DFT results

| Formula | System | Functional | Shortest interfacial O-Ir bond, adsorbate O to substrate Ir [Å] |
|---|---|---|---|
| O2 adsorbed on Ir(111), with a quarter layer of O in fcc hollows (2×2) | coverage 0.98 per nm², intact | RPBE | 2.01 |